DFT results

Ba-Rh-Ga compound BaRh₂Ga₂ (No. 70) / r2SCAN / elastic stiffness constant C44 36.2 GPa / elastic stiffness constant C55 33.0 GPa / elastic stiffness constant C66 27.1 GPa
C₄H₁₂CaO₁₀ (No. 2) / r2SCAN+rVV10 / elastic stiffness constant C11 62.4 GPa / elastic stiffness constant C12 20.8 GPa / elastic stiffness constant C13 29.0 GPa / elastic stiffness constant C22 55.6 GPa / elastic stiffness constant C23 36.7 GPa / elastic stiffness constant C33 77.1 GPa
FeAsO₄ (No. 74) / r2SCAN+U / elastic stiffness constant C44 42.8 GPa / elastic stiffness constant C55 41.5 GPa / elastic stiffness constant C66 47.1 GPa
manganese vanadium telluride (MnVTe₃) (No. 11) / r2SCAN+rVV10 / elastic stiffness constant C44 24.2 GPa / elastic stiffness constant C55 29.4 GPa / elastic stiffness constant C66 24.6 GPa / elastic stiffness constant C15 0.5 GPa / elastic stiffness constant C25 4.0 GPa / elastic stiffness constant C35 2.2 GPa
Hf₈C₄N (No. 166) / r2SCAN / elastic stiffness constant C11 368 GPa / elastic stiffness constant C12 95.2 GPa / elastic stiffness constant C13 91.1 GPa / elastic stiffness constant C33 331 GPa / elastic stiffness constant C44 87.6 GPa / elastic stiffness constant C14 19.5 GPa
Ba-Sn-Bi compound Ba₅SnBi₂ (No. 62) / r2SCAN+rVV10 / elastic stiffness constant C11 30.6 GPa / elastic stiffness constant C12 14.6 GPa / elastic stiffness constant C13 9.9 GPa / elastic stiffness constant C22 47.3 GPa / elastic stiffness constant C23 23.2 GPa / elastic stiffness constant C33 39.1 GPa
platinum germanide (Pt₅Ge) (No. 12) / r2SCAN / elastic stiffness constant C44 74.7 GPa / elastic stiffness constant C55 48.0 GPa / elastic stiffness constant C66 60.4 GPa / elastic stiffness constant C15 0.2 GPa / elastic stiffness constant C25 -2.7 GPa / elastic stiffness constant C35 -1.4 GPa
MoP3O9 (Cc) / r2SCAN+U / elastic stiffness constant C44 41.4 GPa / elastic stiffness constant C55 38.8 GPa / elastic stiffness constant C66 48.7 GPa / elastic stiffness constant C15 -17.8 GPa / elastic stiffness constant C25 5.8 GPa / elastic stiffness constant C35 5.0 GPa
Ag-Al compound Ag₃Al (No. 59) / r2SCAN / elastic stiffness constant C11 179 GPa / elastic stiffness constant C12 72.5 GPa / elastic stiffness constant C13 86.7 GPa / elastic stiffness constant C22 156 GPa / elastic stiffness constant C23 94.3 GPa / elastic stiffness constant C33 137 GPa
Sr-Ag-Sn compound Sr₃Ag₂Sn (No. 65) / r2SCAN / elastic stiffness constant C11 64.0 GPa / elastic stiffness constant C12 13.6 GPa / elastic stiffness constant C13 22.9 GPa / elastic stiffness constant C22 59.4 GPa / elastic stiffness constant C23 22.3 GPa / elastic stiffness constant C33 52.9 GPa
Co-Ni compound Co₇Ni₃ (No. 38) / r2SCAN / elastic stiffness constant C44 166 GPa / elastic stiffness constant C55 168 GPa / elastic stiffness constant C66 140 GPa
copper palladium platinum oxide (CuPd₂PtO₆) (No. 65) / r2SCAN / elastic stiffness constant C11 292 GPa / elastic stiffness constant C12 151 GPa / elastic stiffness constant C13 139 GPa / elastic stiffness constant C22 356 GPa / elastic stiffness constant C23 154 GPa / elastic stiffness constant C33 283 GPa
C₂₃H₃₄O₃ (No. 1) / r2SCAN+rVV10 / elastic stiffness constant C44 6.5 GPa / elastic stiffness constant C55 6.5 GPa / elastic stiffness constant C66 4.3 GPa / elastic stiffness constant C14 3.3 GPa / elastic stiffness constant C15 -2.5 GPa / elastic stiffness constant C16 1.7 GPa
Nb₂Sb₂S₇ (No. 44) / r2SCAN+rVV10 / elastic stiffness constant C11 115 GPa / elastic stiffness constant C12 24.6 GPa / elastic stiffness constant C13 15.9 GPa / elastic stiffness constant C22 97.0 GPa / elastic stiffness constant C23 9.0 GPa / elastic stiffness constant C33 14.3 GPa
Tm3Ir (Pnma) / r2SCAN / elastic stiffness constant C11 113 GPa / elastic stiffness constant C12 52.4 GPa / elastic stiffness constant C13 62.6 GPa / elastic stiffness constant C22 87.8 GPa / elastic stiffness constant C23 58.4 GPa / elastic stiffness constant C33 107 GPa
lanthanum bismuth antimonide (La₄Bi₂Sb) (No. 122) / r2SCAN+rVV10 / elastic stiffness constant C11 101 GPa / elastic stiffness constant C12 20.7 GPa / elastic stiffness constant C13 25.5 GPa / elastic stiffness constant C33 104 GPa / elastic stiffness constant C44 22.7 GPa / elastic stiffness constant C66 23.3 GPa